Computed values

Calculations on La12 Pd12 Sn11 Ti1 (space group Amm2) with r2SCAN yield a G of 37 GPa and an elastic modulus of 98 GPa.
Calculations on the (11-1) surface of ZnUO4 (space group P21/c) with r2SCAN yield a VBM depth below vacuum of 6.66 eV.
With HSE06, we obtain for Al1 Cr1 O6 V2 (space group R3) a calculated band gap of 2.99 eV.
With r²SCAN+rVV10, we obtain for Ag6 Be2 Ga1 Mo1 Sn2 Te12 (space group Fmm2) a density of 5.98 g/cc, an energy relative to the most stable decomposition products of 126 meV per atom, a cohesive energy of 3.13 eV per atom and a total density of states (TDOS) at E$_F$ of 0.13 per eV per atom.
Calculations on Hg4SnSe6 (space group C222) with HSE06 yield a calculated minimum vertical gap between the valence and conduction bands of 0.70 eV and a calculated E$_{gap}$ with SO coupling of 0.58 eV.
Calculations on the (010) face of O5 S1 V1 (space group Cc) with r²SCAN+U+rVV10 yield a surface energy of 0.74 J/m2.
With HSE06+D3, we obtain for orthorhombic TlI a calculated minimum vertical gap between the valence and conduction bands of 2.55 eV and a density of 7.43 g/cc. In the lab, it shows a band gap of 2.8 eV and a density of 7.1 g/cm³ (yellow rhombic).
Calculations on IrTaO4 (space group C2/c) with HSE06 yield a calculated minimum vertical gap between the valence and conduction bands of 2.27 eV, a calculated E$_{gap}$ with SO coupling of 2.15 eV, a density of 10.72 g/cc and an energy relative to the most stable decomposition products of 48 meV per atom.
With DD-RSH-CAM with spin-orbit coupling, we obtain for Ca2 O8 Te1 W1 (space group P2/c) a calculated minimum direct energy gap less the fundamental gap with the dielectric-dependent range-separated hybrid DD-RSH-CAM of 0.00 eV.
Calculations on ordered Na$_{1.5}$Li$_{0.5}$SO$_4$ (space group P$\bar{1}$) with r²SCAN+rVV10 yield a density of 2.77 g/cc, an energy relative to the most stable decomposition products of 25 meV per atom and a cohesive energy of 4.41 eV per atom.
Calculations on Be2SeS (space group P3m1) with HSE06 yield a calculated band gap of 4.08 eV.
Calculations on Ga14 Ge10 N32 Zn7 (space group Pm) with r2SCAN yield a cell volume per atom of 11.5 A^3/atom.